[rVV10] WNb2Se2S4 (Cm) (remark: doubtful: the cell and its end members may not have kept one structure): formation energy referenced to the C2/m phases of Nb2WSe6 and Nb2WS6 = 2.772 meV per atom